DFT results

Crystal & System & Functional & Remark & Initial-state Bader charge of C (no core hole) [e] & Bader charge on core-ionised C, counting the hole's positive charge [e] & Gain in QTAIM electron population of the adsorbate due to the core hole (exaggerates the charge transfer) & Initial-state C 1s CLS range over like atoms (max − min) [eV] \\
\hline
α-cristobalite SiO2(101) with 4.9 single silanols per nm² & C atom (in C9H27N3Sn; bonded to 3 H and C; one of 2 alike) of reacted Sn(iPr)(NMe2)3 (turned into C9H27N3Sn (with H2 from the slab, on O)), coverage 0.61 per nm² & r2SCAN on r2SCAN+rVV10 geometries & other products may be lower & 0.03 & -1.13 & 0.07 & 0.32 \\